Calculated properties

Calculations on CaSc4Pd5 intermetallic (P4/mmm) with r2SCAN yield a (ρλ)_max (worst transport axis) of 19.7 ×10⁻¹⁶ Ω m².